crystal	space group	case	theory	remark	surface formation energy [J m⁻²]
PbZrO4(1 1 0) surface	#88	3.7 Å thick layer	r²SCAN+rVV10	-	1.20
KGeNO(1 0 0) surface	#29	11.5 Å thick layer	DFT-LDA	doubtful: it includes the strain energy of another functional's geometry	1.01
ZnW4Ta5(1 0 1) surface	#123	6.3 Å thick layer	SevenNet-l3i5 (machine-learned potential)	-	3.17
zircon-type CrEuO4(1 0 0) surface	-	3.6 Å thick layer	SOGGA	doubtful: it includes the strain energy of another functional's geometry	0.46
Ag5SrSe4(1 0 0) surface	#71	8.4 Å thick layer	r2SCAN meta-GGA	-	0.43
La2NSeF(1 1 0) surface	#12	11.4 Å thick layer	HSE06 hybrid DFT	-	0.82
SnTe3(1 1 0) surface	#123	18.9 Å thick layer	MACE-MPA-0 (machine-learned potential)	-	0.15
MgSr2Sb2(1 0 0) surface	#36	7.1 Å thick layer	GGA-PBEsol	-	0.83
TiKS2(11-20) surface	#160	7.1 Å thick layer	r2SCAN meta-GGA	-	0.32
HfGeTe	P4/nmm	(100) surface, 5.8 Å film	HSE06 hybrid DFT	doubtful: it includes the strain energy of another functional's geometry	1.38
Ga4InP4Sb(1 0 0) surface	#44	6.0 Å thick layer	GGA-PBEsol	-	0.73
InMg2Ba6(1 0 0) surface	#69	12.1 Å thick layer	PET-MAD-S 1.6 (machine-learned potential)	-	0.35
SrAg2Zn2	P4/nmm	(100) surface, 8.9 Å film	optB88-vdW	doubtful: it includes the strain energy of another functional's geometry	0.82
Nb2TiGe6(0 0 1) surface	#21	6.8 Å thick layer	r2SCAN meta-GGA	-	1.93
Ga4AlP3Sb2	Cm	(010) surface, 4.0 Å film	GGA-PBEsol	-	0.57
AgNiZr4(1 0 1) surface	#124	8.2 Å thick layer	GGA-PBEsol	-	1.75